{"formula": "BN", "sg": "F-43m", "case": "Co on B's site, charge -1, spin 3/2, about Td symmetry, nucleus: N with 4 B at 1.54 to 1.57 Å, 3.98 Å from the atom with the most spin, mean of 12 alike", "xc": "DFT-HSE06", "isotropic hyperfine parameter A_iso of ¹⁴N [MHz]": 1.06, "dipolar hyperfine coupling T of ¹⁴N (A∥ = A_iso + 2T) [MHz]": 0.19, "¹⁴N nuclear quadrupole coupling constant [MHz]": -0.48, "EFG asymmetry parameter η": 0.03, "site spin magnetisation (Voronoi-cell integration) [electrons]": 0.006, "net s-electron spin within the atom's projector augmented-wave sphere [electrons]": 0.001}
{"formula": "Si(111)–OH (one Si–OH bond on each surface Si)", "case": "O atom (in Cl2MoO2; bonded to Mo; accepting an H bond from O) of reacted MoO2Cl2 (split into Cl2MoO (on O) and O (on Si)), coverage 0.87 × 10¹⁴ cm⁻²", "xc": "HSE06 ΔSCF on r²SCAN+rVV10 geometries", "remark": "not checked against measurements; an idealized termination; other products may be lower; less sure, as electrons probably drifted into a level that the hole pulls down", "O 1s BE shift (reference: O attached to Mo in MoO₂Cl₂ vapor) [eV]": -3.31}
{"formula": "single C atom inserted into amorphous Ta₃₆Si₁₄N₅₀", "case": "single cell, highest saddle of the easiest percolating path, neighbours N 1.37, Ta 2.05, Ta 2.15, Ta 2.43 Å, no ZPE", "xc": "RPBE on rescaled r²SCAN geometries", "remark": "not checked against measurements; a most stable site has a host atom moved to another place, and a lower one may have been missed; for H in metallic glasses such barriers are mostly above the measured ones; a learned potential made the glass", "E_a for diffusion [eV]": 3.30}
{"formula": "corundum (Al₂O₃)", "case": "Ru at the Al position (Ru(Al)), charge -2, spin 1/2, about C1 symmetry, nucleus: Ru with 6 O at 2.10 to 2.30 Å, part of the defect and with the most spin", "xc": "r²SCAN on HSE06 geometries", "remark": "not checked against measurements; this charge is never the stable one", "¹⁰¹Ru nuclear quadrupole coupling constant e²qQ/h [MHz]": -152}
{"formula": "Al(CH₃)₂Cl/RuAl(110) with mixed Al/Ru termination", "xc": "rev-vdW-DF2", "remark": "some starts fell apart, so it may be short-lived", "d(Al–Cl) in the adsorbate [Å]": 2.25}
{"formula": "bixbyite In2O3", "sg": "Ia-3", "case": "Se on O's site, net spin 0 μB at charge +4 and 1 μB at charge +3", "xc": "HISS", "remark": "it has rearranged away from the named sites; one charge is never the lowest (negative U); the host also self-traps holes; such barriers missed their lab check, and real ones can be far lower", "E_b,p (classical, CC diagram, q = +3 before capture) [eV]": 0.01}
{"formula": "gaseous Sc(iPr)Cl2⁺", "case": "doublet, rearranged, cation of: dichloro(isopropyl)scandium", "xc": "ωB97X-D3(BJ)", "zero-point vibrational energy [eV]": 2.531}
{"formula": "MoF₆(ads) → MoF₅(ads) + F(ads) on MoSi₂(112) (tetragonal, Si termination, Mo precoverage 19.4 nm⁻²)", "case": "1.24 nm² surface supercell", "xc": "optB88-vdW//rev-vdW-DF2", "remark": "the same calculation in rev-vdW-DF2 missed its lab check on clean surfaces' barriers; an adsorbed state may be short-lived; further bonds break past the saddle", "activation energy from the adsorbed reactant [eV]": 0.06}
{"formula": "surface reaction MoF₆_ads → MoF₅_ads + F_ads on Mo(321) with 5.4 × 10¹⁴ cm⁻² of preadsorbed Si", "case": "1.11 nm² surface supercell", "xc": "r²SCAN+rVV10//rev-vdW-DF2", "remark": "the same calculation in rev-vdW-DF2 missed its lab check on clean surfaces' barriers; further bonds break past the saddle", "activation energy from the adsorbed reactant [eV]": 0.37, "apparent activation energy relative to the gas-phase reactant [eV]": -2.30}
{"formula": "amorphous mixed oxide of indium, gallium and zinc in the atomic proportions 3:2:1", "case": "O atom (bonded to 2 In and 1 Ga; 3.43 Å from the defect) at an O vacancy holding one H (charge -1; as H on metal; the missing O was bonded to 2 In and 1 Ga; nearest metals Ga at 1.9 Å, In at 2.3 Å, In at 2.3 Å, In at 3.3 Å and In at 3.5 Å)", "xc": "DFT-r2SCAN", "remark": "not checked against measurements; a learned potential made the glass; it may ionize in a larger cell; metals trap two of the electrons, and in HSE06 such forms are almost never as stable as charge +1; without the cell's charged background, about 0.2 eV higher per unit of positive charge; with the core hole its sign may differ", "initial-state O 1s core-level shift (CLS) from the mean O binding energy in the defect-free film [eV]": -0.30, "O 1s binding energy shift without final-state effects, relative to the same atom in the absence of the defect [eV]": 0.10}
{"formula": "monoclinic ZrO2", "sg": "P21/c", "case": "Cl on O's site next to Mg on Zr's site, in its lowest form at each charge", "xc": "DD-r²SCAN", "remark": "not checked against measurements", "double acceptor level (2−/−) above E_v [eV]": 5.66, "shift per unit pressure of the (-1/-2) defect level measured from the valence band edge, E_T − E_V [meV/GPa]": 21, "rate of change with pressure of E_C − E_T for the (-1/-2) level [meV/GPa]": -19}
{"formula": "monoclinic HfO2", "sg": "P21/c", "case": "N on O's site next to Sr on Hf's site, charge +2, spin 1/2, on the O site with 3 Hf at a mean 2.08 Å, about C1 symmetry, nucleus: Hf with 7 O at 2.03 to 2.36 Å, 3.24 Å from the atom with the most spin", "xc": "r²SCAN on HSE06 geometries", "remark": "the isotropic part lacks core polarization", "isotropic component of the ¹⁷⁷Hf hyperfine tensor [MHz]": 18.4, "¹⁷⁷Hf anisotropic hyperfine parameter b (A∥ = a + 2b) [MHz]": 1.84}
{"formula": "Ag at the (101̄3)[12̄10] symmetric tilt grain boundary in hcp Ru", "case": "occupying Ru lattice sites, 2.25 solutes per nm²", "xc": "LAK + Landauer transport", "remark": "the same calculation in r2SCAN missed its lab check on pure metals' clean boundaries; may not be converged", "solute-induced increase in specific grain boundary resistance [fΩ m²]": 0.142, "specific resistance (resistance × area) [fΩ m²]": 0.461, "mean reflection coefficient for electrons [%]": 44.9, "Landauer conductance per unit cross-sectional area [×10¹⁵ S/m²]": 0.9734}
{"formula": "SiHCl₃* → SiHCl₂* + Cl* on the Si-terminated tetragonal WSi₂(112) surface with 4.0 N(CH₃)₂/nm² preadsorbed", "case": "1.24 nm² surface supercell", "xc": "rev-vdW-DF2", "remark": "the barrier may be too low, as DFT didn't follow the whole path", "breaking Si-Cl bond distance at the TS [Å]": 2.74, "ν‡ (magnitude of the imaginary frequency, fixed slab) [cm⁻¹]": 158, "net Bader charge on the adsorbate in the activated complex [e]": -0.68, "ZPE correction to the forward barrier [eV]": -0.07}
{"formula": "Si–Si bond scission in SiH₂F-SiH₃ (Si cluster model) by aqueous F⁻ in the presence of NH₄⁺", "case": "reactants plus 3 explicit H2O, preformed etchant complex conc. 1 M, associative mechanism", "xc": "PBE0-D3(BJ)/SMD//B3LYP-D4", "remark": "this method missed its lab check", "reactant-complex free energy at 25 °C, referenced to the free reactants [kJ/mol]": 24.9, "ΔG(INT1, adduct) at 25 °C relative to separated reactants [kJ/mol]": 2.2, "Gibbs energy of the second transition state relative to the separated reactants (Si-O forms and Si-Si breaks, 25 °C) [kJ/mol]": 68.4, "Gibbs free energy change at 25 °C from the separated reactants to the second intermediate, with the bond broken and a new group bonded to the central atom [kJ/mol]": 56.5, "free energy at 25 °C of the third activated complex (2 hydrogen transfers) with the separated reactants taken as zero [kJ/mol]": 62.6, "ΔG(separated reactants → product complex) at 25 °C [kJ/mol]": -84.0}
{"formula": "alpha-cristobalite SiO₂ (101) surface, single silanol coverage 4.9 /nm²", "case": "reaction O-SiH2Me* + O3 → O-SiHMe(OOOH)* (oxidant's insertion; following O-H* + SiH3Me → O-SiH2Me* + H2; the grafted Si is bonded to one O of the surface), surface cell area 1.63 nm²", "xc": "ωB97M-V//r²SCAN+rVV10", "remark": "not checked against measurements; one determinant describes ozone poorly", "surface reaction barrier from the adsorbed reactant, E_act [eV]": 0.61, "transition-state energy relative to the separated reactants [eV]": 0.29, "ΔE‡_rev [eV]": 4.21, "energetic span δE, max(E_j − E_i) with state j after state i [eV]": 0.61}
{"formula": "beta-Ga₂O₃", "case": "O-H pair (Oᵢ–Hᵢ), total spin moment of 1 μB in the +2 charge state and 0 μB in the +1 charge state", "xc": "DD-r²SCAN + one-dimensional multiphonon theory with HSE06 coupling", "remark": "the pair isn't bound at some charges; other routes probably dominate; such values missed their lab check badly, and real capture can be far faster", "direct multiphonon electron capture cross-section at 300 K, charge state +2 [cm²]": 1.8e-22}
{"formula": "cubic Y₂O₃", "case": "Sn at the Y position (Sn(Y)), Y site surrounded by 6 O atoms averaging 2.28 Å away, m_tot(q = -1) = 0 μB, m_tot(q = -2) = 1 μB", "xc": "HSE06 + one-dimensional multiphonon theory", "remark": "one charge is never the lowest (negative U); such values missed their lab check badly, and real capture can be far faster", "direct multiphonon electron capture cross-section at 300 K, charge state -1 [cm²]": 1.4e-20, "direct multiphonon electron capture cross-section at 150 K, charge state -1 [cm²]": 1.8e-23, "direct multiphonon electron capture cross-section at 450 K, charge state -1 [cm²]": 2.1e-19, "C_n (300 K, direct multiphonon capture, defect charge q = -1 before capture) [cm³/s]": 2.3e-13, "E_σ for electron capture near 300 K, initial charge state q = -1 [eV]": 0.20}
{"formula": "amorphous In-Zn-O with In:Zn = 1:1", "case": "In atom (bonded to 5 O at 2.07 to 2.20 Å), defect-free quenched configuration #5", "xc": "DFT-r2SCAN", "remark": "such values missed their lab check, which had only other elements; a learned potential made the glass", "nuclear quadrupole interaction constant C_Q(¹¹⁵In) [MHz]": -81, "EFG asymmetry parameter η": 0.10}
{"formula": "Si–O bond cleavage in SiF₃-OSi(OH)₃ (SiO₂ cluster model) by acetic acid in aqueous solution", "case": "associative pathway, 3 additional explicit waters, etchant concentration 1 mol/L", "xc": "r²SCAN-D4/SMD//B3LYP-D4", "remark": "this method missed its lab check", "Gibbs energy of activation at 25 °C taken as the largest increase from the reactants or any preceding minimum [kJ/mol]": 41.7, "log10 of the pseudo-first-order Eyring rate constant per bond in s⁻¹ at 25 °C and 1 mol/L etchant": 5.5}
{"formula": "H interstitial in 3:1:2 (In:Sn:Zn) amorphous In-Sn-Zn oxide", "case": "sample mean, E_F at the conduction-band edge, referenced to ½H₂", "xc": "HISS", "remark": "a learned potential made the glass; the activation energy is too high, to judge by measurements on In-Ga-Zn oxides", "E_f + E_m (lowest formation energy, long-range migration barrier), q = +1 [eV]": 0.22}
{"formula": "cubic Cu", "sg": "Fm3̄m", "case": "random distribution of Cl on the Cu sublattice, 12.0 defects per 100 lattice sites", "xc": "DFT-PBEsol", "remark": "the lattice partly rebuilt itself on relaxing; a cell changed shape, which a film might not allow", "r.m.s. atomic displacement √⟨u²⟩ relative to the lattice sites [Å]": 1.09, "largest principal strain against the equal-volume perfect lattice in any cell, good to 2 points [%]": 13.4}
{"formula": "one Cs atom on free-standing monolayer 1H-WSe2 with O in place of one Se of the upper face", "case": "where it lands from above, in a periodic sheet of 81 atoms", "xc": "r²SCAN+rVV10", "remark": "the spin state depends on the k-mesh", "energy of the highest occupied state referenced to the atom-side vacuum level [eV]": -3.03, "E_LUMO vs. vacuum level on the side with the atom [eV]": -2.96}
{"formula": "cubic diamond (C)", "case": "C self-interstitial (Cᵢ), charge state +1, D2 point group, close to D2d", "xc": "DFT-r2SCAN", "shortest C–C bond length at the defect [Å]": 1.280, "total spin moment m_spin [μB]": 1}
{"formula": "zincite (ZnO)", "case": "S-Ag pair (S(O)–Ag(Zn)), almost C_3v-symmetric defect with charge 0", "xc": "HSE06 at r²SCAN's lattice", "mean separation of the defect's sulfur atom from 3 neighbouring zinc atoms [Å]": 2.265}
{"formula": "homogeneous gas-phase protolytic reaction between SiBr₄ and (CH₃)₂NNH₂ producing SiBr₃NHN(CH₃)₂ and HBr", "xc": "transition-state theory with Eckart tunneling on PBE0-D3(BJ)//ωB97X-D3(BJ)", "remark": "the same calculation in ωB97M-V missed its lab check on rates; part of the path wasn't followed, so the barrier may be higher", "log10 k at 100 °C (high-pressure limit, k in cm³ molecule⁻¹ s⁻¹)": -21.9, "log10 k at 200 °C (high-pressure limit, k in cm³ molecule⁻¹ s⁻¹)": -20.5, "log10 k at 300 °C (high-pressure limit, k in cm³ molecule⁻¹ s⁻¹)": -19.6, "log10 k at 400 °C (high-pressure limit, k in cm³ molecule⁻¹ s⁻¹)": -19.0}
{"formula": "bixbyite-In₂O₃(001)/a-Al₂O₃ heterostructure", "case": "O atom (bonded to 2 Al at 1.83 to 1.85 Å and 2 In at 2.26 to 2.34 Å; 4.0 Å from the defect's centre; at the interface) at an O vacancy with 2 N in place of 2 O beside it (charge +4; 0.9 Å into the amorphous Al2O3 from the interface) in a stack", "xc": "HSE06 ΔSCF", "remark": "atoms' shifts narrowly missed their lab check; one small model of the interface; includes a wider rearrangement of the stack; atoms move off their sites", "core-level O 1s binding-energy shift (relative to the mean line inside the bixbyite In2O3 without the defect) [eV]": 1.49}
{"formula": "second transition state in the aqueous cleavage of the Si-O bond of Si(OH)2-O in the ring Si(OH)2O(SiH2O)4 (a cluster model of SiO2) by H2PO4⁻", "case": "3 further explicit waters, etchant at 1 mol/L, associative path; at this point: Si-O breaks and H transfer", "xc": "ωB97M-V/SMD//B3LYP-D4", "Wiberg bond index (WBI) for the Si-O bond to the departing group": 0.38, "intrinsic atomic orbital (IAO) charge on the Si center [e]": 1.86, "IAO charge q(O) of the leaving atom [e]": -0.91}
{"formula": "reaction of Si(CH₃)₃(NHSiH₃) with H₂O₂ in water to give Si(CH₃)₃(OOH) and SiH₃(NH₂)", "case": "in pure water, 1 M undissociated molecules, continuum solvation only", "xc": "r²SCAN-D4/SMD//B3LYP-D4", "remark": "checked against only a few measurements", "ΔG at 25 °C [kJ/mol]": -31.2}
{"formula": "wurtzite GaN", "sg": "P63mc", "case": "Ge on Ga's site next to Li on Ga's site, charge 0, spin 1/2, about Cs symmetry, nucleus: Ga with 4 N at 1.93 to 1.95 Å, 1.94 Å from the atom with the most spin", "xc": "DFT-HSE06", "remark": "the isotropic part lacks core polarization", "isotropic hf interaction constant a of ⁶⁹Ga [MHz]": -96.3, "Ga-69 dipolar hyperfine constant A_dip (A∥ = A_iso + 2A_dip) [MHz]": -0.72}
{"formula": "fivefold site of ScF₃(100)", "case": "reaction Sc* + 3 F* + PEt3(g) → Sc vacancy + ScF3(PEt3)(g) at a top Sc atom (originally bonded to 5 F), surface unit cell of 1.62 nm²", "xc": "HSE06-D3(BJ)//r²SCAN+rVV10", "remark": "not checked against measurements; includes a rearrangement of the surface; the vacancy's form may be peculiar to r2SCAN+rVV10", "overall reaction energy per atom removed [eV]": 4.32}
{"formula": "single interstitial Ru atom in a-Y₂O₃", "case": "lowest-energy site per supercell, averaged over supercells", "xc": "DFT-r2SCAN", "remark": "not checked against measurements; a learned potential made the glass; charge or spin leaves the guest in some cells", "acceptor level (−/0) above E_v [eV]": 3.71}